Compound & Symmetry & System & Functional & Remark & Result & experiment \\
\hline
monoclinic B3Se2S3I4 & Pm & ISPIN = 1 & r2SCAN+rVV10 & - & formation energy -0.23 eV per atom & - \\
rhombohedral MgCrF6 & R-3 & - & DFT (r2SCAN) & - & net spin moment 0.25 μB/atom & - \\
orthorhombic SmScO3 & Pnma & - & DFT (PBE) & 4f moments left out & net spin moment 0.00 μB/atom & - \\
N2S6O4 & P1 & - & PBE+D3 & - & theoretical electronic band gap 1.83 eV & - \\
hexagonal Au2Al2Sn & P6_3/mmc & - & DFT (r2SCAN) & - & cell volume per atom 19.9 Å³ per atom & - \\
orthorhombic KCuMnSe2 & Cccm & - & r2SCAN+rVV10 & - & cell volume per atom 22.2 Å³ per atom & - \\
trigonal K2Ag3Pb2O6 & P-31m & - & DFT (r2SCAN) & - & cell volume per atom 16.9 Å³ per atom & - \\
Te4O11F2 & C2221 & - & DFT (r2SCAN) & - & formation energy -1.04 eV per atom & - \\
triclinic Fe2B2O5 & P-1 & - & DFT (r2SCAN) & - & formation energy -1.99 eV per atom & - \\
triclinic LiAgTe2F10 & P-1 & - & an optimally tuned hybrid (PBE-based) & - & tuned short-range Fock exchange fraction α 48.4 %; WF spread Ω for the orbital used to tune the hybrid 2.01 Å² & - \\
MgSiF6·2H2O & P-1 & - & r2SCAN+rVV10 & - & net spin moment 0.00 μB/atom & - \\
tetragonal TiVGe & P4/nmm & - & DFT (r2SCAN) & - & cell volume per atom 14.9 Å³ per atom & - \\
cubic Mn2WAl & Fm-3m & - & DFT (r2SCAN) & - & theoretical electronic band gap 0.00 eV & - \\
triclinic Li2VIO7 & P1 & - & r2SCAN+U & - & formation energy -1.54 eV per atom & - \\
tetragonal Mn3IrN & P-4m2 & - & DFT (PBE) & - & formation energy -0.28 eV per atom & - \\
orthorhombic LiMnP & Imma & - & DFT (r2SCAN) & - & ρ_calc 3.18 g/cm³; energy relative to competing phases 16 meV/atom; crystal binding energy relative to isolated atoms 3.48 eV per atom & LiMnP (LiMnP type, P4/nmm): density 3.05 g/cm³ (measured density) \\
Cu4FeS5 & Imm2 & - & DFT (PBE) & - & cell volume per atom 17.8 Å³ per atom & - \\
MgPtAl2 & Cmcm & - & DFT (r2SCAN) & - & cell volume per atom 17.2 Å³ per atom & - \\
cubic Y2FeGa6 & Fm-3m & - & DFT (PBE) & - & formation energy -0.51 eV per atom & - \\
hexagonal Ru2Os3IrZn2 & P-6m2 & ISPIN = 1 & DFT (PBE) & - & formation energy -0.04 eV per atom & - \\
tetragonal CsMgBi & P4/nmm & - & DFT (r2SCAN) & - & ρ_calc 5.26 g/cm³; crystal binding energy relative to isolated atoms 2.19 eV per atom & - \\
HfZr2O5Te & Pmmn & - & r2SCAN+rVV10 & - & cell volume per atom 13.8 Å³ per atom & - \\
YHf4C5 & I4/m & - & DFT (r2SCAN) & - & cell volume per atom 13.1 Å³ per atom & - \\
rhombohedral Pb2AlAsO6 & R3 & - & r2SCAN+rVV10 & - & formation energy -1.90 eV per atom & - \\
monoclinic CoRh9 & C2/m & transition: Néel & PBE force theorem & - & θ_CW (magnetic force theorem) -66 K; magnon bandwidth W (force theorem) 63 meV; magnon speed v_m (force theorem) 20.4 km/s & - \\
orthorhombic Fe3O4 & Imma & - & r2SCAN+U & - & magnetic polarization J 0.62 T & Fe3O4 (spinel, Fd-3m): saturation magnetisation 0.599 T (300 K) \\
tetragonal CaCrSb & P4/nmm & - & r2SCAN+rVV10 & - & cell volume per atom 24.5 Å³ per atom & - \\
NaAuSe & I4/m & - & hybrid DFT (HSE06) & - & theoretical electronic band gap 2.38 eV & - \\
orthorhombic Rb2Ba(O2)2 & Ibam & - & DFT (r2SCAN) & - & formation energy -1.52 eV per atom & - \\
ZnNiF5 & C2/c & - & r2SCAN+U & - & cell volume per atom 11.3 Å³ per atom & - \\
tetragonal Cs2CdFeO4 & I-4 & double counting: following, kelvin: 600 & PBEsol+DMFT at 600 K, paramagnetic & - & DMFT band gap in the paramagnetic phase 0.8 eV; largest persistent on-site moment along one axis in the paramagnetic DMFT solution 3.8 Bohr magnetons; max. local √⟨m_z²⟩ (DMFT) 3.89 Bohr magnetons & - \\
orthorhombic Mg13Ni4Sn & Immm & - & DFT (r2SCAN) & - & cell volume per atom 19.1 Å³ per atom & - \\